Relaxed structures from a DFT study of interstitial Li at the Ga core of the Lomer edge dislocation in GaP (F-43m)

They can include metastable forms and reference structures, such as a clean host or a free molecule. Learned potentials proposed many of the starting structures, and made any amorphous part.

The defect in the dipole's cell (Ga280LiP280, net moment 1 μB), relaxed in r2SCAN:
561
Lattice="19.1433 -19.3605 -1.9294 19.1434 19.3605 1.9258 0 0 15.4207" pbc="T T T"
Ga 19.161 -17.299 -0.002
P 17.369 -15.855 -0.002
P 21.179 -15.918 -0.002
Ga 19.66 -11.764 -0.001
Ga 23.491 -11.804 -0.001
Ga 15.908 -11.67 -0.001
Ga 12.146 -11.511 -0.001
P 25.491 -10.463 -0.003
P 21.596 -10.383 -0.001
P 10.207 -10.256 0
P 14.076 -10.261 -0.001
P 17.82 -10.334 -0.001
Ga 8.293 -6.419 0.001
Ga 12.122 -6.419 0.001
Ga 15.876 -6.31 -0.001
Ga 19.602 -6.221 -0.001
Ga 23.462 -6.207 -0.002
Ga 27.387 -6.136 -0.002
Ga 31.315 -6.137 -0.002
P 10.207 -5.166 0.005
P 6.459 -5.024 0.001
P 13.956 -5.024 0.001
P 17.663 -4.842 0
P 21.477 -4.828 -0.002
P 25.364 -4.773 -0.002
P 33.337 -4.774 -0.003
P 29.351 -4.679 -0.002
Ga 8.997 -1.181 0.005
Ga 11.418 -1.181 0.004
Ga 5.305 -0.795 0.006
Ga 15.11 -0.795 0.005
Ga 1.454 -0.715 0.001
Ga 18.961 -0.715 -0.001
Ga 22.845 -0.669 -0.001
Ga 35.857 -0.668 -0.003
Ga 26.781 -0.581 -0.003
Ga 31.92 -0.581 -0.003
P 18.78 -18.645 1.926
Ga 21.392 -14.55 1.925
Ga 17.588 -14.5 1.926
P 23.403 -13.202 1.925
P 19.546 -13.13 1.926
P 15.835 -12.993 1.926
Ga 10.207 -8.967 1.927
Ga 14.069 -8.97 1.927
Ga 17.826 -8.994 1.926
Ga 21.604 -8.994 1.926
Ga 25.487 -9.03 1.925
P 8.273 -7.705 1.929
P 12.142 -7.705 1.928
P 15.947 -7.624 1.927
P 19.693 -7.59 1.926
P 23.537 -7.613 1.925
P 27.416 -7.575 1.925
Ga 10.207 -3.879 1.928
Ga 6.574 -3.714 1.927
Ga 13.841 -3.714 1.927
Ga 17.477 -3.484 1.927
Ga 21.299 -3.452 1.926
Ga 25.238 -3.371 1.926
Ga 33.464 -3.371 1.924
Ga 29.351 -3.239 1.925
P 8.451 -2.425 1.927
P 11.964 -2.425 1.927
P 4.911 -2.131 1.931
P 15.504 -2.131 1.929
P 19.293 -2.065 1.926
P 23.154 -2.033 1.926
P 35.547 -2.033 1.924
P 27.161 -1.927 1.925
P 31.541 -1.928 1.925
Ga 7.85 1.838 1.934
Ga 12.565 1.837 1.933
Ga 3.876 2.015 1.93
Ga 16.539 2.015 1.928
Ga 20.397 2.061 1.926
Ga 24.166 2.123 1.926
Ga 34.534 2.123 1.925
Ga 27.699 2.566 1.926
Ga 31 2.564 1.924
P 10.207 2.978 1.931
P 5.984 3.332 1.929
P 14.431 3.331 1.928
P 18.379 3.443 1.927
P 22.188 3.506 1.926
P 25.758 3.77 1.925
P 32.942 3.769 1.925
P 29.35 4.114 1.925
Ga 8.269 7.418 1.93
Ga 12.146 7.417 1.929
Ga 16.067 7.556 1.928
Ga 19.898 7.596 1.926
Ga 23.649 7.691 1.926
Ga 27.412 7.85 1.926
P 10.207 8.877 1.927
P 14.067 8.897 1.927
P 17.961 8.977 1.927
P 21.737 9.027 1.926
P 25.481 9.1 1.926
Ga 19.956 13.139 1.927
Ga 23.683 13.051 1.926
Ga 16.097 13.154 1.927
P 18.082 14.533 1.927
P 21.895 14.518 1.928
Ga 19.161 -17.299 3.853
P 17.369 -15.855 3.853
P 21.179 -15.918 3.852
Ga 19.66 -11.764 3.853
Ga 23.491 -11.804 3.851
Ga 15.909 -11.671 3.854
Ga 12.146 -11.511 3.854
P 25.491 -10.463 3.853
P 21.596 -10.383 3.853
P 10.207 -10.256 3.854
P 14.076 -10.262 3.854
P 17.82 -10.334 3.854
Ga 8.294 -6.414 3.855
Ga 12.12 -6.414 3.854
Ga 15.874 -6.308 3.854
Ga 19.601 -6.221 3.853
Ga 23.461 -6.207 3.852
Ga 27.387 -6.136 3.852
Ga 31.315 -6.137 3.852
P 10.207 -5.158 3.854
P 6.46 -5.021 3.855
P 13.955 -5.021 3.854
P 17.663 -4.842 3.854
P 21.477 -4.828 3.853
P 25.364 -4.774 3.853
P 33.337 -4.773 3.852
P 29.351 -4.679 3.852
Ga 8.997 -1.184 3.854
Ga 11.418 -1.185 3.855
Ga 5.314 -0.789 3.855
Ga 15.1 -0.789 3.854
Ga 1.457 -0.713 3.855
Ga 18.958 -0.713 3.853
Ga 22.844 -0.668 3.853
Ga 35.858 -0.668 3.852
Ga 26.781 -0.581 3.853
Ga 31.92 -0.581 3.852
P 7.422 0.514 3.855
P 12.993 0.514 3.854
P 3.513 0.667 3.855
P 16.902 0.667 3.853
P 20.778 0.715 3.854
P 24.656 0.797 3.853
P 34.046 0.797 3.852
P 28.231 1.289 3.853
P 30.468 1.288 3.852
Ga 10.207 4.457 3.854
Ga 6.148 4.719 3.855
Ga 14.267 4.719 3.854
Ga 18.166 4.81 3.854
Ga 21.969 4.861 3.853
Ga 25.659 5.09 3.853
Ga 33.042 5.089 3.852
Ga 29.351 5.358 3.853
P 8.247 5.967 3.855
P 12.168 5.967 3.854
P 16.155 6.158 3.854
P 20.011 6.231 3.853
P 23.722 6.368 3.853
P 27.419 6.569 3.853
P 31.282 6.569 3.853
Ga 10.208 10.325 3.854
Ga 14.071 10.33 3.854
Ga 17.953 10.367 3.854
Ga 21.732 10.367 3.853
Ga 25.489 10.391 3.854
P 16.021 11.748 3.854
P 23.611 11.737 3.854
P 12.143 11.785 3.854
P 19.864 11.771 3.854
Ga 18.26 15.909 3.854
Ga 22.081 15.876 3.855
P 20.265 17.296 3.854
P 18.779 -18.645 5.78
Ga 21.391 -14.55 5.779
Ga 17.588 -14.5 5.781
P 23.401 -13.2 5.779
P 19.546 -13.129 5.781
P 15.835 -12.993 5.781
Ga 10.207 -8.967 5.781
Ga 14.069 -8.969 5.781
Ga 17.826 -8.994 5.781
Ga 21.604 -8.994 5.78
Ga 25.487 -9.028 5.779
P 8.273 -7.705 5.78
P 12.142 -7.705 5.78
P 15.947 -7.624 5.781
P 19.693 -7.59 5.781
P 23.536 -7.612 5.78
P 27.415 -7.574 5.78
Ga 10.207 -3.879 5.781
Ga 6.574 -3.714 5.782
Ga 13.841 -3.714 5.782
Ga 17.477 -3.484 5.78
Ga 21.299 -3.452 5.78
Ga 25.238 -3.372 5.781
Ga 33.464 -3.371 5.779
Ga 29.351 -3.239 5.78
P 8.451 -2.425 5.782
P 11.964 -2.426 5.782
P 4.911 -2.131 5.779
P 15.504 -2.131 5.778
P 19.293 -2.065 5.78
P 23.154 -2.033 5.781
P 35.547 -2.033 5.779
P 27.161 -1.927 5.78
P 31.541 -1.928 5.78
Ga 7.85 1.838 5.776
Ga 12.565 1.837 5.775
Ga 3.876 2.015 5.781
Ga 16.539 2.015 5.779
Ga 20.397 2.061 5.781
Ga 24.166 2.123 5.781
Ga 34.534 2.123 5.78
Ga 27.699 2.566 5.781
Ga 31 2.564 5.779
P 10.207 2.979 5.778
P 5.984 3.332 5.781
P 14.431 3.332 5.78
P 18.379 3.443 5.781
P 22.189 3.506 5.781
P 25.758 3.77 5.781
P 32.942 3.769 5.78
P 29.35 4.114 5.78
Ga 8.269 7.418 5.779
Ga 12.146 7.417 5.779
Ga 16.067 7.556 5.78
Ga 19.898 7.597 5.781
Ga 23.649 7.691 5.781
Ga 27.412 7.849 5.78
P 10.207 8.877 5.782
P 14.067 8.897 5.782
P 17.961 8.977 5.781
P 21.737 9.028 5.781
P 25.481 9.099 5.781
Ga 19.957 13.14 5.781
Ga 23.684 13.053 5.781
Ga 16.097 13.154 5.781
P 18.082 14.533 5.781
P 21.895 14.519 5.781
Ga 19.157 -17.3 7.708
P 17.367 -15.854 7.709
P 21.172 -15.916 7.708
Ga 19.659 -11.764 7.708
Ga 23.491 -11.803 7.706
Ga 15.908 -11.67 7.709
Ga 12.145 -11.511 7.709
P 25.49 -10.461 7.707
P 21.596 -10.383 7.708
P 10.207 -10.256 7.709
P 14.076 -10.261 7.709
P 17.82 -10.334 7.708
Ga 8.293 -6.419 7.708
Ga 12.122 -6.419 7.708
Ga 15.876 -6.31 7.709
Ga 19.602 -6.221 7.708
Ga 23.462 -6.207 7.708
Ga 27.387 -6.136 7.708
Ga 31.315 -6.137 7.707
P 10.207 -5.166 7.703
P 6.459 -5.024 7.708
P 13.956 -5.024 7.708
P 17.663 -4.842 7.707
P 21.477 -4.828 7.708
P 25.364 -4.773 7.708
P 33.337 -4.774 7.707
P 29.351 -4.679 7.708
Ga 8.997 -1.181 7.704
Ga 11.418 -1.182 7.705
Ga 5.305 -0.795 7.704
Ga 15.11 -0.795 7.703
Ga 1.454 -0.715 7.709
Ga 18.961 -0.715 7.707
Ga 22.845 -0.669 7.708
Ga 35.857 -0.668 7.706
Ga 26.781 -0.581 7.708
Ga 31.92 -0.581 7.708
P 7.412 0.508 7.697
P 13.002 0.509 7.697
P 3.509 0.667 7.708
P 16.905 0.667 7.707
P 20.779 0.715 7.708
P 24.656 0.797 7.708
P 34.045 0.797 7.707
P 28.231 1.289 7.709
P 30.468 1.288 7.707
Ga 10.207 4.468 7.679
Ga 6.145 4.721 7.701
Ga 14.27 4.721 7.701
Ga 18.167 4.81 7.708
Ga 21.97 4.861 7.708
Ga 25.659 5.089 7.708
Ga 33.042 5.089 7.707
Ga 29.351 5.358 7.708
P 8.245 5.968 7.711
P 12.169 5.968 7.71
P 16.156 6.16 7.708
P 20.012 6.232 7.708
P 23.722 6.368 7.708
P 27.419 6.569 7.708
P 31.282 6.569 7.708
Ga 10.208 10.327 7.708
Ga 14.072 10.332 7.708
Ga 17.953 10.367 7.708
Ga 21.732 10.367 7.708
Ga 25.489 10.391 7.707
P 16.022 11.748 7.709
P 23.611 11.737 7.708
P 12.143 11.786 7.709
P 19.864 11.771 7.708
Ga 18.259 15.909 7.709
Ga 22.081 15.876 7.708
P 20.265 17.296 7.708
P 18.78 -18.646 9.636
Ga 17.587 -14.499 9.636
Ga 21.389 -14.55 9.636
P 23.399 -13.198 9.635
P 19.545 -13.129 9.636
P 15.835 -12.993 9.636
Ga 10.207 -8.968 9.637
Ga 14.07 -8.97 9.637
Ga 17.827 -8.996 9.636
Ga 21.605 -8.994 9.636
Ga 25.487 -9.028 9.635
P 8.273 -7.706 9.637
P 12.142 -7.706 9.636
P 15.948 -7.625 9.636
P 19.694 -7.59 9.636
P 23.536 -7.613 9.636
P 27.415 -7.574 9.635
Ga 10.208 -3.897 9.632
Ga 6.569 -3.723 9.638
Ga 13.847 -3.724 9.638
Ga 17.48 -3.489 9.636
Ga 21.3 -3.453 9.636
Ga 25.238 -3.372 9.636
Ga 33.463 -3.372 9.635
Ga 29.351 -3.239 9.635
P 8.453 -2.438 9.624
P 11.963 -2.439 9.624
P 4.912 -2.135 9.631
P 15.504 -2.136 9.63
P 19.293 -2.065 9.635
P 23.154 -2.033 9.636
P 35.547 -2.033 9.634
P 27.161 -1.927 9.635
P 31.541 -1.928 9.635
Ga 7.784 1.836 9.611
Ga 12.627 1.837 9.611
Ga 3.862 2.012 9.634
Ga 16.552 2.012 9.633
Ga 20.401 2.06 9.636
Ga 24.168 2.123 9.636
Ga 34.533 2.123 9.635
Ga 27.7 2.565 9.636
Ga 31 2.564 9.635
P 10.208 2.996 9.637
P 5.96 3.346 9.637
P 14.454 3.345 9.636
P 18.386 3.445 9.637
P 22.191 3.507 9.636
P 25.758 3.77 9.636
P 32.942 3.769 9.635
P 29.35 4.114 9.635
Ga 8.268 7.423 9.635
Ga 12.147 7.423 9.634
Ga 16.067 7.557 9.635
Ga 19.898 7.597 9.636
Ga 23.649 7.691 9.636
Ga 27.412 7.85 9.635
P 10.208 8.879 9.637
P 14.068 8.899 9.636
P 17.962 8.978 9.636
P 21.738 9.028 9.636
P 25.481 9.1 9.635
Ga 19.956 13.139 9.636
Ga 23.682 13.05 9.636
Ga 16.097 13.154 9.637
P 18.082 14.533 9.636
P 21.895 14.518 9.635
Ga 19.157 -17.3 11.564
P 17.367 -15.854 11.564
P 21.172 -15.916 11.563
Ga 19.66 -11.764 11.564
Ga 23.491 -11.803 11.565
Ga 15.908 -11.67 11.564
Ga 12.145 -11.511 11.565
P 25.49 -10.461 11.564
P 21.596 -10.383 11.564
P 10.207 -10.256 11.565
P 14.076 -10.261 11.564
P 17.82 -10.334 11.564
Ga 8.293 -6.42 11.565
Ga 12.122 -6.42 11.565
Ga 15.878 -6.313 11.564
Ga 19.603 -6.222 11.564
Ga 23.462 -6.207 11.563
Ga 27.387 -6.136 11.563
Ga 31.315 -6.136 11.563
P 10.207 -5.165 11.565
P 6.458 -5.027 11.565
P 13.957 -5.028 11.565
P 17.663 -4.843 11.564
P 21.477 -4.828 11.563
P 25.364 -4.774 11.564
P 33.337 -4.774 11.562
P 29.351 -4.679 11.563
Ga 8.966 -1.247 11.565
Ga 11.449 -1.247 11.565
Ga 5.287 -0.815 11.566
Ga 15.128 -0.815 11.564
Ga 1.453 -0.717 11.566
Ga 18.962 -0.717 11.564
Ga 22.845 -0.669 11.564
Ga 35.857 -0.669 11.562
Ga 26.781 -0.581 11.563
Ga 31.92 -0.581 11.563
P 7.424 0.516 11.565
P 12.992 0.517 11.564
P 3.512 0.669 11.566
P 16.903 0.669 11.564
P 20.779 0.715 11.564
P 24.656 0.797 11.563
P 34.046 0.797 11.562
Li 10.188 1.219 11.566
P 28.231 1.289 11.564
P 30.468 1.288 11.562
Ga 10.207 4.492 11.566
Ga 6.143 4.727 11.565
Ga 14.271 4.726 11.564
Ga 18.169 4.81 11.564
Ga 21.97 4.861 11.564
Ga 25.659 5.09 11.563
Ga 33.041 5.089 11.563
Ga 29.351 5.358 11.563
P 8.241 5.977 11.565
P 12.174 5.977 11.565
P 16.158 6.162 11.565
P 20.013 6.232 11.564
P 23.722 6.369 11.564
P 27.419 6.569 11.563
P 31.282 6.57 11.563
Ga 10.208 10.327 11.565
Ga 14.071 10.332 11.565
Ga 17.953 10.366 11.564
Ga 21.731 10.365 11.564
Ga 25.488 10.39 11.563
P 16.022 11.748 11.564
P 23.61 11.736 11.563
P 12.143 11.786 11.565
P 19.864 11.771 11.564
Ga 18.259 15.908 11.564
Ga 22.078 15.871 11.563
P 20.265 17.295 11.563
P 18.779 -18.645 13.492
Ga 21.391 -14.55 13.493
Ga 17.588 -14.499 13.492
P 23.401 -13.2 13.492
P 19.546 -13.129 13.492
P 15.835 -12.993 13.492
Ga 10.207 -8.968 13.493
Ga 14.07 -8.97 13.492
Ga 17.827 -8.996 13.492
Ga 21.605 -8.994 13.492
Ga 25.487 -9.028 13.492
P 8.273 -7.706 13.494
P 12.142 -7.706 13.493
P 15.948 -7.625 13.493
P 19.693 -7.59 13.492
P 23.536 -7.612 13.491
P 27.415 -7.574 13.491
Ga 10.208 -3.897 13.498
Ga 6.569 -3.723 13.492
Ga 13.847 -3.724 13.492
Ga 17.48 -3.489 13.492
Ga 21.3 -3.453 13.491
Ga 25.238 -3.372 13.491
Ga 33.463 -3.372 13.49
Ga 29.351 -3.239 13.491
P 8.453 -2.438 13.506
P 11.963 -2.439 13.506
P 4.912 -2.135 13.499
P 15.504 -2.136 13.498
P 19.293 -2.065 13.492
P 23.154 -2.033 13.492
P 35.547 -2.033 13.49
P 27.161 -1.928 13.491
P 31.541 -1.928 13.49
Ga 7.783 1.836 13.519
Ga 12.63 1.836 13.518
Ga 3.862 2.013 13.497
Ga 16.553 2.012 13.494
Ga 20.401 2.061 13.492
Ga 24.168 2.123 13.491
Ga 34.533 2.123 13.49
Ga 27.7 2.566 13.491
Ga 31 2.564 13.49
P 10.208 2.995 13.493
P 5.959 3.346 13.493
P 14.454 3.346 13.493
P 18.386 3.445 13.492
P 22.191 3.507 13.491
P 25.758 3.77 13.491
P 32.942 3.769 13.49
P 29.35 4.114 13.491
Ga 8.268 7.423 13.495
Ga 12.147 7.423 13.495
Ga 16.067 7.557 13.494
Ga 19.898 7.597 13.492
Ga 23.649 7.691 13.491
Ga 27.412 7.849 13.491
P 10.208 8.879 13.493
P 14.068 8.899 13.493
P 17.962 8.978 13.492
P 21.737 9.028 13.491
P 25.481 9.099 13.491
Ga 23.68 13.048 13.491
Ga 19.955 13.138 13.492
Ga 16.097 13.154 13.492
P 18.081 14.533 13.492
P 21.895 14.517 13.491
P 7.412 0.508 15.433
P 13.002 0.509 15.432
P 3.509 0.667 15.423
P 16.905 0.667 15.421
P 20.779 0.715 15.42
P 24.656 0.797 15.419
P 34.045 0.797 15.418
P 28.231 1.289 15.419
P 30.468 1.288 15.417
Ga 6.145 4.721 15.429
Ga 14.271 4.721 15.428
Ga 18.167 4.81 15.421
Ga 21.97 4.861 15.419
Ga 25.659 5.09 15.419
Ga 33.042 5.089 15.418
Ga 29.351 5.358 15.418
P 8.245 5.968 15.419
P 12.169 5.968 15.419
P 16.156 6.16 15.421
P 20.012 6.232 15.419
P 23.722 6.369 15.419
P 27.419 6.569 15.419
P 31.282 6.569 15.418
Ga 10.208 10.326 15.421
Ga 14.072 10.332 15.421
Ga 17.953 10.367 15.42
Ga 21.731 10.366 15.419
Ga 25.488 10.39 15.419
P 16.022 11.748 15.42
P 23.61 11.736 15.419
P 12.143 11.786 15.42
P 19.864 11.771 15.42
Ga 18.259 15.908 15.42
Ga 22.078 15.871 15.42
P 20.265 17.295 15.42
Ga 10.207 4.467 15.451
